Relaxed structures from a DFT study of these cases:
- interstitial C in Al3V (I4/mmm)
- interstitial C next to a vacancy of Al in Al3V (I4/mmm)
- interstitial C next to a vacancy of V in Al3V (I4/mmm)

They can include metastable forms and reference structures, such as a clean host or a free molecule. Learned potentials proposed many of the starting structures, and made any amorphous part.

A periodic cell (Al192CV63), relaxed in r2SCAN:
256
Lattice="0 0 -16.4825 0 -14.9803 8.2412 -14.9803 0 8.2412" pbc="T T T"
Al -1.855 0 -14.425
V -1.873 -5.619 -12.359
V -1.868 -1.86 -12.401
Al -3.757 0 -12.389
Al -1.871 -7.492 -10.303
Al -3.744 -5.617 -10.302
Al 0.001 -5.62 -10.3
Al -5.617 -3.744 -10.301
Al -1.87 -3.746 -10.303
Al -7.493 -1.872 -10.301
Al -3.745 -1.868 -10.306
Al -9.367 0 -10.303
Al -5.618 0 -10.305
Al -1.868 0 -10.316
Al -1.79 -13.036 -8.241
V -3.746 -11.228 -8.241
Al -5.62 -9.355 -8.241
Al -1.869 -9.361 -8.241
V -7.49 -7.488 -8.241
V -3.743 -7.491 -8.241
V 0.001 -7.496 -8.241
Al -5.615 -5.615 -8.241
Al -1.871 -5.62 -8.241
V -7.488 -3.744 -8.241
V -3.741 -3.74 -8.241
V -0.002 -3.743 -8.241
Al -9.365 -1.874 -8.241
Al -5.618 -1.87 -8.241
Al -1.87 -1.87 -8.241
V -11.241 0 -8.241
V -7.496 0 -8.241
V -3.74 0 -8.241
V -0.002 0 -8.241
Al -3.787 -13.086 -6.183
Al -5.63 -11.22 -6.179
Al -1.877 -11.229 -6.184
Al -7.494 -9.357 -6.181
Al -3.747 -9.361 -6.18
Al -9.36 -7.49 -6.181
Al -5.617 -7.488 -6.181
Al -1.871 -7.492 -6.18
Al -11.226 -5.625 -6.179
Al -7.489 -5.617 -6.182
Al -3.744 -5.617 -6.181
Al 0.001 -5.62 -6.182
Al -13.083 -3.763 -6.186
Al -9.361 -3.746 -6.182
Al -5.617 -3.744 -6.181
Al -1.87 -3.746 -6.18
Al -11.235 -1.878 -6.19
Al -7.493 -1.872 -6.182
Al -3.745 -1.868 -6.177
Al -13.087 0 -6.166
Al -9.367 0 -6.179
Al -5.618 0 -6.177
Al -1.868 0 -6.166
Al -14.941 -1.927 -6.146
V -1.868 -13.12 -4.16
Al -14.962 0 -4.17
V -5.624 -13.104 -4.119
Al -11.233 -11.233 -4.121
Al -7.493 -11.231 -4.117
Al -3.745 -11.237 -4.12
V -13.102 -9.355 -4.126
V -9.361 -9.36 -4.12
V -5.617 -9.362 -4.118
V -1.873 -9.361 -4.118
Al -11.23 -7.49 -4.121
Al -7.489 -7.49 -4.121
Al -3.746 -7.49 -4.121
V -13.102 -5.625 -4.115
V -9.361 -5.62 -4.121
V -5.617 -5.618 -4.123
V -1.873 -5.619 -4.123
Al -14.974 -3.753 -4.119
Al -11.233 -3.748 -4.12
Al -7.493 -3.75 -4.125
Al -3.745 -3.744 -4.121
V -13.099 -1.879 -4.116
V -9.361 -1.876 -4.119
V -5.624 -1.876 -4.122
V -1.868 -1.86 -4.081
Al -11.229 0 -4.128
Al -7.495 0 -4.122
Al -3.757 0 -4.093
Al -11.235 -13.102 -2.051
Al -7.493 -13.108 -2.059
Al -3.745 -13.112 -2.065
Al -13.083 -11.217 -2.055
Al -9.361 -11.234 -2.06
Al -5.617 -11.237 -2.06
Al -1.87 -11.234 -2.062
Al -14.975 -9.364 -2.065
Al -11.226 -9.355 -2.062
Al -7.489 -9.363 -2.059
Al -3.744 -9.363 -2.06
Al 0.001 -9.36 -2.059
Al -13.105 -7.49 -2.063
Al -9.36 -7.491 -2.06
Al -5.617 -7.492 -2.061
Al -1.871 -7.488 -2.062
Al -11.235 -5.62 -2.059
Al -7.494 -5.623 -2.061
Al -3.747 -5.62 -2.061
Al -9.364 -3.751 -2.06
Al -5.63 -3.761 -2.062
Al -1.877 -3.752 -2.057
Al -13.106 -3.749 -2.058
Al -14.976 -1.869 -2.065
Al -11.233 -1.874 -2.061
Al -7.5 -1.881 -2.065
Al -3.787 -1.894 -2.058
Al -13.106 0 -2.06
Al -9.364 0 -2.06
Al -5.644 0 -2.066
Al -1.855 0 -2.057
Al -13.168 -13.162 0
Al -9.365 -13.106 0
Al -5.618 -13.11 0
Al -1.87 -13.111 0
V -14.95 -11.215 0
V -11.234 -11.234 0
V -7.488 -11.237 0
V -3.741 -11.24 0
V -0.002 -11.237 0
Al -13.095 -9.355 0
Al -9.361 -9.364 0
Al -5.615 -9.365 0
Al -1.871 -9.361 0
V -11.232 -7.489 0
V -7.49 -7.493 0
V -3.743 -7.489 0
V 0.001 -7.485 0
Al -13.108 -5.62 0
Al -9.365 -5.622 0
Al -5.62 -5.625 0
Al -1.869 -5.62 0
V -7.498 -3.757 0
V -3.746 -3.753 0
V -11.236 -3.747 0
Al -13.107 -1.873 0
Al -9.364 -1.876 0
Al -5.646 -1.897 0
Al -1.79 -1.944 0
V -11.236 0 0
V -7.5 0 0
V -3.86 0 0
C -1.85 0 0
Al -14.941 -13.053 2.095
Al -11.235 -13.102 2.051
Al -7.493 -13.108 2.059
Al -3.745 -13.112 2.065
Al -13.083 -11.217 2.055
Al -9.361 -11.234 2.06
Al -5.617 -11.237 2.06
Al -1.87 -11.234 2.062
Al -14.975 -9.364 2.065
Al -11.226 -9.355 2.062
Al -7.489 -9.363 2.059
Al -3.744 -9.363 2.06
Al 0.001 -9.36 2.059
Al -13.105 -7.49 2.063
Al -9.36 -7.491 2.06
Al -5.617 -7.492 2.061
Al -1.871 -7.488 2.062
Al -11.235 -5.62 2.059
Al -7.494 -5.623 2.061
Al -3.747 -5.62 2.061
Al -9.364 -3.751 2.06
Al -5.63 -3.761 2.062
Al -1.877 -3.752 2.057
Al -13.106 -3.749 2.058
Al -14.976 -1.869 2.065
Al -11.233 -1.874 2.061
Al -7.5 -1.881 2.065
Al -3.787 -1.894 2.058
Al -13.106 0 2.06
Al -9.364 0 2.06
Al -5.644 0 2.066
V -13.099 -13.102 4.126
V -9.361 -13.105 4.122
V -5.624 -13.104 4.119
Al -14.974 -11.228 4.122
Al -11.233 -11.233 4.121
Al -7.493 -11.231 4.117
Al -3.745 -11.237 4.12
V -13.102 -9.355 4.126
V -9.361 -9.36 4.12
V -5.617 -9.362 4.118
V -1.873 -9.361 4.118
Al -14.978 -7.49 4.121
Al -11.23 -7.49 4.121
Al -7.489 -7.49 4.121
Al -3.746 -7.49 4.121
V -13.102 -5.625 4.115
V -9.361 -5.62 4.121
V -5.617 -5.618 4.123
Al -14.974 -3.753 4.119
Al -11.233 -3.748 4.12
Al -7.493 -3.75 4.125
Al -3.745 -3.744 4.121
V -13.099 -1.879 4.116
V -9.361 -1.876 4.119
V -5.624 -1.876 4.122
Al -11.229 0 4.128
Al -7.495 0 4.122
V -1.868 -13.12 4.16
Al -14.962 0 4.17
Al -14.941 -1.927 6.146
Al -14.976 -13.111 6.176
Al -11.233 -13.107 6.18
Al -7.5 -13.1 6.176
Al -3.787 -13.086 6.183
Al -13.106 -11.232 6.183
Al -9.364 -11.23 6.181
Al -5.63 -11.22 6.179
Al -1.877 -11.229 6.184
Al -11.235 -9.36 6.182
Al -7.494 -9.357 6.181
Al -3.747 -9.361 6.18
Al -13.105 -7.49 6.179
Al -9.36 -7.49 6.181
Al -5.617 -7.488 6.181
Al -14.975 -5.617 6.176
Al -11.226 -5.625 6.179
Al -7.489 -5.617 6.182
Al -13.083 -3.763 6.186
Al -9.361 -3.746 6.182
Al -11.235 -1.878 6.19
Al -13.087 0 6.166
Al -13.107 -13.107 8.241
Al -9.364 -13.104 8.241
Al -5.646 -13.083 8.241
V -11.236 -11.233 8.241
V -7.498 -11.224 8.241
Al -13.108 -9.36 8.241
Al -9.365 -9.358 8.241
V -11.232 -7.491 8.241
Al -13.095 -5.626 8.241
Al -9.361 -5.616 8.241
V -14.95 -3.765 8.241
V -11.234 -3.746 8.241
Al -13.168 -1.818 8.241
Al -14.976 -13.111 10.307
Al -11.233 -13.107 10.302
Al -7.5 -13.1 10.306
Al -13.106 -11.232 10.299
Al -9.364 -11.23 10.301
Al -11.235 -9.36 10.301
Al -13.105 -7.49 10.304
Al -14.975 -5.617 10.307
V -13.099 -13.102 12.357
V -9.361 -13.105 12.361
Al -14.974 -11.228 12.361
Al -14.978 -7.49 12.362
Al -14.941 -13.053 14.387
